DFT results

- O vacancy near an interface of the HfO2/SiO2/Si(001) stack, 4.5 Å into the amorphous HfO2 from interface 2, the first interface of SiO2 with HfO2, total charge 0, reaction: the O vacancy + H2 → 2 H on its cations: HISS (remark: one path at one site in one model; not checked against measurements) activation barrier in the forward direction 0.35 eV, E_TS − E_FS 2.18 eV, reaction energy -1.83 eV
- a Ge dangling bond (backed by three Ge) near the interface of SiO2 on Ge(001), 0.7 Å into the Ge from interface 1, total charge +1, reaction: Ge-H + H in a bond of the channel → bare Ge + H2: HSE06 (remark: one path at one site in one model; not checked against measurements) activation barrier in the forward direction 0.87 eV, E_TS − E_FS 0.75 eV, reaction energy 0.12 eV
- O vacancy near the o-Hf0.5Zr0.5O2(100)/a-Al2O3 interface, 0.7 Å into the amorphous Al2O3 from interface 1, total charge +1, reaction: H in the O vacancy → the vacancy + H on a nearby anion: HISS (remark: one path at one site in one model; not checked against measurements) activation barrier in the forward direction 3.79 eV, E_TS − E_FS 0.42 eV, reaction energy 3.37 eV
- a Si dangling bond (backed by two N and one O) near the interface of Si4O5N2 on Si(001), 1.9 Å into the amorphous Si4O5N2 from interface 1, total charge 0, reaction: Si-H → bare Si + H on a nearby anion: r2SCAN (remark: one path at one site in one model; not checked against measurements) activation barrier in the forward direction 3.40 eV, E_TS − E_FS 0.53 eV, reaction energy 2.87 eV